{"formula": "C DB backed by three Si atoms near the interface of SiO₂ with the polar faces of 4H-SiC, interface model 2", "case": "0.8 Å into the 4H-SiC from interface 2, the C face, (000-1), of 4H-SiC against SiO2, total charge 0, reaction: C• + H2 → C-H + H", "xc": "HSE06 + transition-state theory with a kT/h prefactor", "remark": "one path at one site in one model; this method missed its lab check", "log10(kf/s⁻¹) with zero-point energy correction at 125 °C": 1.4, "log10(kf/s⁻¹) with zero-point energy correction at 400 °C": 6.3, "log10 of the reverse-reaction rate per second with zero-point vibrational energy correction, 125 °C": 3.4, "log10 of the reverse-reaction rate per second with zero-point vibrational energy correction, 400 °C": 7.5}
{"formula": "near-interface V_O at Si(001)/SiO₂, interface model 2", "case": "1.4 Å into the amorphous SiO2 from interface 1, total charge +1, reaction: Si-H-Si → Si-Si + H on a nearby anion", "xc": "HSE06 + transition-state theory with a kT/h prefactor", "remark": "one path at one site in one model; not checked against measurements", "log10(kf/s⁻¹) with zero-point energy correction at 125 °C": -11.6, "log10(kf/s⁻¹) with zero-point energy correction at 400 °C": -1.3, "log10 of the reverse-reaction rate per second with zero-point vibrational energy correction, 125 °C": -4.8, "log10 of the reverse-reaction rate per second with zero-point vibrational energy correction, 400 °C": 2.6}
{"formula": "near-interfacial regular Si-O bond in model 2 of the amorphous SiO₂/InGaZnO₄ stack, both layers being amorphous", "case": "2.1 Å into the amorphous SiO2 from interface 1, total charge 0, reaction: Si-O + H2O → Si-OH + H-O", "xc": "RPBE + transition-state theory with a kT/h prefactor", "remark": "one path at one site in one model; may include a change elsewhere in the stack; not checked against measurements", "log10(kf/s⁻¹) with zero-point energy correction at 125 °C": -5.3, "log10(kf/s⁻¹) with zero-point energy correction at 400 °C": 2.4, "log10 of the reverse-reaction rate per second with zero-point vibrational energy correction, 125 °C": 0.2, "log10 of the reverse-reaction rate per second with zero-point vibrational energy correction, 400 °C": 5.6}